Computed values

At the r2SCAN+rVV10 level, C10H9ClN4OS (P-1) shows a per-atom electron population of the occupied C(2p) states of 2.7, a DOS-weighted average of E − E_VBM over occupied C 2p states of -5.03 eV, a per-atom electron population of the occupied H(1s) states of 0.6, a DOS-weighted average of E − E_VBM over occupied H 1s states of -6.14 eV, a per-atom electron population of the occupied O(2p) states of 4.7 and a DOS-weighted average of E − E_VBM over occupied O 2p states of -3.74 eV.
At the DFT-r2SCAN level, Al2GaRh2NiTi3 (Amm2) shows a per-atom electron population of the occupied Ga(4s) states of 1.2, a DOS-weighted average of E − EF over occupied Ga 4s states of -7.06 eV, a per-atom electron population of the occupied Ga(4p) states of 2.5, a DOS-weighted average of E − EF over occupied Ga 4p states of -3.20 eV, a per-atom electron population of the occupied Al(3p) states of 2.4 and a DOS-weighted average of E − EF over occupied Al 3p states of -3.17 eV.
According to DFT-r2SCAN, Zn5AuPt4 (P4/mmm) has a per-atom electron population of the occupied Pt(5d) states of 9.3, a DOS-weighted average of E − EF over occupied Pt 5d states of -3.48 eV, a per-atom electron population of the occupied Au(5d) states of 9.8, a DOS-weighted average of E − EF over occupied Au 5d states of -5.21 eV, a per-atom electron population of the occupied Zn(3d) states of 10 and a DOS-weighted average of E − EF over occupied Zn 3d states of -7.56 eV.
According to DFT-r2SCAN, W3Mn8Al (P3m1) has a per-atom electron population of the occupied W(5d) states of 5.1, a DOS-weighted average of E − EF over occupied W 5d states of -2.56 eV, a per-atom electron population of the occupied Mn(3d) states of 5.8, a DOS-weighted average of E − EF over occupied Mn 3d states of -2.76 eV, a per-atom electron population of the occupied Al(3p) states of 2.7 and a DOS-weighted average of E − EF over occupied Al 3p states of -3.74 eV.
According to DFT-r2SCAN, Sn2Rh5Ge (Pbam) has a per-atom electron population of the occupied Rh(4d) states of 8.4, a DOS-weighted average of E − EF over occupied Rh 4d states of -2.55 eV, a per-atom electron population of the occupied Sn(5s) states of 1.3, a DOS-weighted average of E − EF over occupied Sn 5s states of -8.59 eV, a per-atom electron population of the occupied Sn(5p) states of 2.4 and a DOS-weighted average of E − EF over occupied Sn 5p states of -4.41 eV.
At the r2SCAN+U level, Mn4Ca4O11 (P2_1) shows a per-atom electron population of the occupied Mn(3d) states of 4.9, a DOS-weighted average of E − E_VBM over occupied Mn 3d states of -3.80 eV, a per-atom electron population of the occupied O(2p) states of 5.1 and a DOS-weighted average of E − E_VBM over occupied O 2p states of -2.64 eV.
At the r2SCAN+rVV10 level, Fr2MnSe2 (Ibam) shows a per-atom electron population of the occupied Mn(3d) states of 5.4, a DOS-weighted average of E − E_VBM over occupied Mn 3d states of -2.29 eV, a per-atom electron population of the occupied Se(4p) states of 5.2 and a DOS-weighted average of E − E_VBM over occupied Se 4p states of -1.62 eV.
According to r2SCAN+rVV10, Cs2GeOS2 (C2/m) has a per-atom electron population of the occupied Cs(5p) states of 6.0, a DOS-weighted average of E − E_VBM over occupied Cs 5p states of -7.41 eV, a per-atom electron population of the occupied Ge(4s) states of 0.9, a DOS-weighted average of E − E_VBM over occupied Ge 4s states of -8.57 eV, a per-atom electron population of the occupied Ge(4p) states of 1.6 and a DOS-weighted average of E − E_VBM over occupied Ge 4p states of -4.77 eV.
At the DFT-r2SCAN level, SrNbH5 (Pnnm) shows a per-atom electron population of the occupied Nb(4d) states of 4.4, a DOS-weighted average of E − E_VBM over occupied Nb 4d states of -3.38 eV, a per-atom electron population of the occupied H(1s) states of 1.3 and a DOS-weighted average of E − E_VBM over occupied H 1s states of -4.92 eV.
At the r2SCAN+U level, farringtonite-type Co3P2O8 shows a per-atom electron population of the occupied Co(3d) states of 7.2, a DOS-weighted average of E − E_VBM over occupied Co 3d states of -2.50 eV, a per-atom electron population of the occupied P(3p) states of 1.0, a DOS-weighted average of E − E_VBM over occupied P 3p states of -6.01 eV, a per-atom electron population of the occupied O(2p) states of 5.1 and a DOS-weighted average of E − E_VBM over occupied O 2p states of -3.84 eV.
According to DFT-r2SCAN, Cs2RhAgH6 (P-3m1) has a per-atom electron population of the occupied H(1s) states of 1.3 and a DOS-weighted average of E − E_VBM over occupied H 1s states of -2.66 eV.
According to DFT-r2SCAN, RhNdGe2 (Cmcm) has a per-atom electron population of the occupied Ge(4p) states of 2.7 and a DOS-weighted average of E − EF over occupied Ge 4p states of -3.20 eV.
At the r2SCAN+U level, Na3CaMgCr3Si8O24 (P2) shows a per-atom electron population of the occupied Cr(3d) states of 4.0, a DOS-weighted average of E − E_VBM over occupied Cr 3d states of -2.15 eV, a per-atom electron population of the occupied Si(3p) states of 0.9, a DOS-weighted average of E − E_VBM over occupied Si 3p states of -5.38 eV, a per-atom electron population of the occupied O(2p) states of 5.2 and a DOS-weighted average of E − E_VBM over occupied O 2p states of -3.59 eV.
At the DFT-r2SCAN level, Gd3AlC (Pm-3m) shows a per-atom electron population of the occupied C(2p) states of 3.2 and a DOS-weighted average of E − EF over occupied C 2p states of -1.72 eV.
According to DFT-r2SCAN, Al4Ga5Zn (C2/m) has a per-atom electron population of the occupied Zn(3d) states of 9.9, a DOS-weighted average of E − EF over occupied Zn 3d states of -7.90 eV, a per-atom electron population of the occupied Ga(4s) states of 1.2, a DOS-weighted average of E − EF over occupied Ga 4s states of -5.74 eV, a per-atom electron population of the occupied Ga(4p) states of 2.0 and a DOS-weighted average of E − EF over occupied Ga 4p states of -3.96 eV.
At the DFT-r2SCAN level, Pd2Ni2Ti2HfAs4 (Pm) shows a per-atom electron population of the occupied Hf(5d) states of 3.1, a DOS-weighted average of E − EF over occupied Hf 5d states of -3.33 eV, a per-atom electron population of the occupied Ti(3d) states of 2.9, a DOS-weighted average of E − EF over occupied Ti 3d states of -2.29 eV, a per-atom electron population of the occupied Ni(3d) states of 8.9 and a DOS-weighted average of E − EF over occupied Ni 3d states of -2.13 eV.